Simulation summary

Task: estimate the hybrid DFT (HSE06) result for a nearest-neighbor F_O–F_O pair in alpha-aluminium oxide (charge -1, spin 1/2, about C1 symmetry, nucleus: O with 3 Al at 1.82 to 1.89 Å, 2.45 Å from the atom with the most spin) (remark: this charge is never the stable one).
Answer: ¹⁷O Fermi contact term -77.6 MHz, ¹⁷O dipolar hyperfine coupling T (A∥ = a_iso + 2T) -6.15 MHz, ¹⁷O quadrupolar coupling constant CQ 3.10 MHz, η 0.25, net spin within the atom's Voronoi cell 0.048 electrons and s-orbital spin population in the atom's PAW sphere 0.008 electrons

Task: estimate the G0W0@ωB97X-D3(BJ)//ωB97X-D3(BJ) result for gaseous Te(iPr)F (name: fluoro(isopropyl)tellurium).
Answer: binding energy of the occupied level numbered 1 from the HOMO, degenerate sets counted once 8.2 eV

Task: estimate the DFT (r2SCAN) result for Re diffusion along the Σ7 (21-30)[0001] symmetric tilt grain boundary in hcp Ru (remark: this method missed its lab check).
Answer: sum of migration energy along [0001] and any defect formation energy 2.44 eV and sum of migration energy along [4-510] and any defect formation energy 3.58 eV

Task: estimate the hybrid DFT (HSE06) result for a vacancy of Si next to interstitial H in 4H-SiC (P63mc) (on the hexagonal site of Si, net spin 1 μB at charge 0 and 2 μB at charge -1) (remark: may be a broken-symmetry spin state; the spin is unsure; such barriers missed their lab check, and real ones can be far lower).
Answer: height of the crossing point above the initial-state minimum in the configuration coordinate diagram, electron capture at q = 0 1.93 eV, Marcus electron-capture barrier, q = 0 1.85 eV, classical thermal barrier for hole capture from the 1D configuration-coordinate model, starting charge state -1 1.39 eV and Marcus barrier for hole capture in charge state -1 1.29 eV

Task: estimate the LDA on r2SCAN+rVV10 geometries result for a zero-bias junction of FE Hf0.5Zr0.5O2(001) (Pca2_1) with O-terminated IrO2(100) on both sides (8 cation planes thick, ordered alloy, rutile IrO2 strained to fit the film, abrupt single-domain model, polarization counted from cubic fluorite, with 1/2 N added for each outermost cation at its top interface) (remark: not checked against measurements; an electrode reconstructed).
Answer: shift in the average of the top and bottom electron barriers on switching the polarization from down to up 0.80 eV and energy difference between polarization states (up minus down) -0.25 J/m²

Task: estimate the DFT (r2SCAN) result for a nearest-neighbor As_Si–Zr_Si pair in alpha-quartz silicon dioxide (spin magnetic moments of 1 and 0 μB in charge states 0 and -1, respectively) (remark: one charge is never the lowest (negative U)).
Answer: generalised configuration coordinate offset ΔQ between the 0 and -1 charge states 5.66 amu^½ Å and maximum displacement of any atom between the q = 0 and q = -1 geometries 0.30 Å

Task: estimate the harmonic transition-state theory on optB88-vdW//rev-vdW-DF2 result for SiH4* dissociation to SiH3* + H* on I/Mo(110) with 6.2 I atoms/nm² (supercell area of 1.12 nm²) (remark: the same calculation in rev-vdW-DF2 missed its lab check on clean surfaces' barriers; any barrier to entering the layer is left out; the saddle is mainly another motion than the bond's breaking).
Answer: log₁₀ of the reaction probability per gas-surface collision at 300 °C, without blocking by the layer -2.7

Task: estimate the rev-vdW-DF2 result for an ordered monolayer of the thiol C12H23F3S (R-SH → RS* + ½ H2, R = 12,12,12-trifluorododecyl) on bare Pt(111) (4.28 molecules per nm², 2 per cell) (remark: this kind of calculation missed its lab check; such tilts were far too large).
Answer: mean polar angle of the tail axes w.r.t. the surface normal 40 deg

Q: What does PBEsol on HSE06 geometries give for a nearest-neighbor F_O–F_O pair in monoclinic zirconium oxide (P21/c) (charge +1, spin 1/2, on the O site with 3 Zr at a mean 2.09 Å and the O site with 3 Zr at a mean 2.09 Å, about C1 symmetry, nucleus: O with 4 Zr at 2.16 to 2.26 Å, 3.91 Å from the atom with the most spin)?
A: The ¹⁷O Fermi contact term is 0.08 MHz, the ¹⁷O dipolar hyperfine coupling T (A∥ = a_iso + 2T) is -2.83 MHz, the ¹⁷O quadrupolar coupling constant CQ is -0.51 MHz and the net spin within the atom's Voronoi cell is 0.030 electrons.

Task: estimate the rev-vdW-DF2 result for solid Dy(C5Me5)2(allyl) (molecular crystal, sp. gr. I-4, Z(primitive) = 4).
Answer: average dysprosium–carbon bond length 2.640 Å, shortest intermolecular C···H distance 2.58 Å, shortest intermolecular C···C distance 3.31 Å and shortest intermolecular H···H distance 2.34 Å

Task: estimate the optB88-vdW on rev-vdW-DF2 geometries result for an ordered monolayer of the carboxylic acid C5H10O2 (R-COOH → RCOO* + ½ H2, R = butyl) on clean Cu(110) (5.58 molecules/nm², 1 per cell) (remark: not checked against measurements; noisy by about 0.05 eV).
Answer: Φ_bare 4.75 eV

Q: What does r2SCAN+rVV10 on rescaled r2SCAN geometries give for He bound to the Si vacancy in trimolybdenum silicide (Mo3Si) (Pm-3n) (He adjacent to 2 Mo and 4 Si, one Mo_Si antisite formed by Mo vacating its own site) (remark: not checked against measurements)?
A: The Eb of interstitial He to the vacancy (no ZPE, Eb > 0 for attraction) is 3.26 eV and the zero-point-corrected vacancy binding energy E_bind of interstitial He (ZPE from r2SCAN, positive when binding is favorable) is 3.27 eV.